First-principles data

Calculations on the gas-phase reaction AlMe2(OSiMe3) → AlMe2 + OSiMe3 with ωB97M-V//PBE0-D3(BJ) (remark: not checked against measurements) yield a bond-breaking enthalpy at 298 K of 574.5 kJ mol⁻¹, a reaction Gibbs free energy at 298 K and 1 bar of 525 kJ mol⁻¹, a reaction Gibbs free energy at 500 K and 1 bar of 488 kJ mol⁻¹ and a reaction Gibbs free energy at 700 K and 1 bar of 451 kJ mol⁻¹.

Calculations on the gas-phase reaction GeMe3(iPr-amd) → GeMe3 + iPr-amd (iPr-amd: N,N'-diisopropylacetamidinato) with r²SCAN-D4//PBE0-D3(BJ) (remark: not checked against measurements) yield a bond-breaking enthalpy at 298 K of 288.9 kJ mol⁻¹.

Calculations on the gas-phase reaction Ti(NMe2)2(OH)2 → Ti(NMe2)2(OH) + OH with ωB97M-V//PBE0-D3(BJ) (remark: not checked against measurements) yield a bond-breaking enthalpy at 298 K of 455.4 kJ mol⁻¹, a reaction Gibbs free energy at 298 K and 1 bar of 408 kJ mol⁻¹, a reaction Gibbs free energy at 500 K and 1 bar of 375 kJ mol⁻¹ and a reaction Gibbs free energy at 700 K and 1 bar of 344 kJ mol⁻¹.

Calculations on the gas-phase reaction InCl2(NiPr2) → InCl2 + NiPr2 with ωB97M-V//PBE0-D3(BJ) (remark: not checked against measurements) yield a bond-breaking enthalpy at 298 K of 237.7 kJ mol⁻¹, a reaction Gibbs free energy at 298 K and 1 bar of 182 kJ mol⁻¹, a reaction Gibbs free energy at 500 K and 1 bar of 141 kJ mol⁻¹ and a reaction Gibbs free energy at 700 K and 1 bar of 101 kJ mol⁻¹.

Calculations on the gas-phase reaction Bi(NHtBu)3 → Bi(NHtBu)2 + NHtBu with ωB97M(2)//PBE0-D3(BJ) (remark: not checked against measurements) yield a bond-breaking enthalpy at 298 K of 229.9 kJ mol⁻¹.

Calculations on the gas-phase reaction TaF5(SMe2) → TaF5 + Me2S with CCSD(T)//PBE0-D3(BJ) (remark: not checked against measurements) yield a bond-breaking enthalpy at 298 K of 97.6 kJ mol⁻¹.

With PBE0-D3(BJ), we obtain for the gas-phase reaction Pt(CO)3(NH3) → Pt(CO)3 + NH3 (remark: not checked against measurements) a bond-breaking enthalpy at 298 K of 19.3 kJ mol⁻¹ and a ΔS of reaction at T = 298 K and p = 1 bar of 125 J/(mol K).

With PBE0-D3(BJ), we obtain for the gas-phase reaction Te(NCO)2 → Te(NCO) + NCO (remark: not checked against measurements) a bond-breaking enthalpy at 298 K of 244.4 kJ mol⁻¹ and a ΔS of reaction at T = 298 K and p = 1 bar of 152 J/(mol K).